Computed values

DFT-r2SCAN run on rhombohedral BaCu2Ga intermetallic in R-3m, rhombohedral finished: lattice constant a = 4.280 Å, lattice constant c = 16.99 Å, density = 6.173 g/cm³, mean distance to the nearest neighbour = 2.655 Å
DFT-r2SCAN run on monoclinic Li2SnGeSe3S in Cm, monoclinic, (100) biaxial strain, ε = +1.6% finished: lattice constant a = 8.450 Å, lattice constant b = 9.773 Å, lattice constant c = 6.192 Å, density = 4.000 g/cm³, mean distance to the nearest neighbour = 2.415 Å, shortest distance from Ge to its first shell of neighbours = 2.258 Å
DFT-r2SCAN run on ZnGaAlS4 in I-4 finished: lattice constant a = 5.310 Å, lattice constant c = 10.39 Å, density = 3.292 g/cm³, mean distance to the nearest neighbour = 2.278 Å
DFT-HSE06 run on CdS in R3m, +1.5% biaxial strain in the (0001) plane finished: lattice constant a = 4.230 Å, lattice constant c = 50.17 Å, density = 4.628 g/cm³, mean distance to the nearest neighbour = 2.561 Å, shortest distance from S to its first shell of neighbours = 2.560 Å, longest distance from S to its first shell of neighbours = 2.567 Å; vs experiment: unstrained CdS (phase not stated): density = 4.82 g/cm³ (single crystal, hexagonal, class 6mm)
DFT-r2SCAN run on B2 PdCu in Pm-3m finished: lattice constant a = 2.984 Å, density = 10.63 g/cm³, mean distance to the nearest neighbour = 2.584 Å, shortest distance from Pd to another atom = 2.584 Å; vs experiment: a = 2.99 Å (CsCl type)
DFT-r2SCAN run on orthorhombic MgLa2 intermetallic in Cmcm, orthorhombic, (001) biaxial strain, ε = +1% finished: lattice constant a = 4.011 Å, lattice constant b = 18.09 Å, lattice constant c = 5.693 Å, density = 4.856 g/cm³, mean distance to the nearest neighbour = 3.453 Å, shortest distance from La to its first shell of neighbours = 3.440 Å
DFT-r2SCAN run on CdHgSTe in Pmm2, +1.6% biaxial strain in the (001) plane finished: lattice constant a = 4.508 Å, lattice constant b = 4.510 Å, lattice constant c = 11.94 Å, density = 6.466 g/cm³, mean distance to the nearest neighbour = 2.678 Å, shortest distance from Cd to its first shell of neighbours = 2.578 Å
DFT-r2SCAN run on orthorhombic lead zinc oxide (PbZnO2) in Pnma, orthorhombic, under an applied pressure of 8 GPa finished: lattice constant a = 5.815 Å, lattice constant b = 3.410 Å, lattice constant c = 10.90 Å, density = 9.364 g/cm³, mean distance to the nearest neighbour = 2.033 Å